{"formula": "PdPtNi₂Ge₂", "sg": "P4mm", "case": "Si_{Ge} (next to 4 Ni, 1 Pd and 4 Pt), 1 out of 8", "xc": "HSE", "substitutional energy [eV]": -0.7}
{"formula": "Sr₂Pd", "sg": "I4/mmm", "case": "Au_{Pd}, 1 out of 9", "xc": "PET-OMAD-S (machine-learned potential)", "substitutional energy [eV]": -0.3}
{"formula": "Sn₅Ge₃Si₄", "sg": "P3m1", "case": "O_{Ge} (next to 3 Ge and 1 Sn), 1 out of 9", "xc": "r2SCAN+D3(BJ)", "substitutional energy [eV]": 0.0}
{"formula": "MnB", "sg": "Cmcm", "case": "Ni_{Mn}, 1 out of 12", "xc": "GGA-PBEsol", "substitutional energy [eV]": 0.7}
{"formula": "LaCuHf2N4", "sg": "Cmcm", "case": "Ba substituting for La, 1 in 6", "xc": "PET-MAD-S 1.6 (machine-learned potential)", "substitutional energy [eV]": 2.0}
{"formula": "SrMg₆Ga₂", "sg": "P4/mmm", "case": "Cd_{Mg} (site 1 of 3), 1 out of 24", "xc": "r²SCAN", "substitutional energy [eV]": -0.3}
{"formula": "Pb₄SeTe₃", "sg": "Pmmm", "case": "Ga_{Pb} (site 2 of 3), 1 out of 16", "xc": "r2SCAN+SOC", "remark": "doubtful: it includes the strain energy of another functional's geometry", "substitutional energy [eV]": 0.9}
{"formula": "CaGaAlS₄", "sg": "C2/c", "case": "Co_{Ga}, 1 out of 6", "xc": "DFT-LDA", "remark": "doubtful: it includes the strain energy of another functional's geometry", "substitutional energy [eV]": 2.2}
{"formula": "Mg6In2N", "sg": "P4/mmm", "case": "Sn substituting for In, 1 in 8", "xc": "r2SCAN+D3(BJ)", "substitutional energy [eV]": -0.2}
{"formula": "Ti₂Rh", "sg": "I4/mmm", "case": "Pd_{Rh}, 1 out of 9", "xc": "PET-OMat-S (machine-learned potential)", "substitutional energy [eV]": 0.6}
{"formula": "Sc₂InN₃", "sg": "P4/mmm", "case": "Se_{N} (next to 1 In and 5 Sc), 1 out of 24", "xc": "HSE", "remark": "doubtful: it includes the strain energy of another functional's geometry", "substitutional energy [eV]": 3.1}
{"formula": "Ta₂Nb₂MoSe₁₀", "sg": "Cm", "case": "Bi_{Se} (site 8 of 10), 1 out of 30", "xc": "SOGGA", "remark": "doubtful: it includes the strain energy of another functional's geometry", "substitutional energy [eV]": 1.5}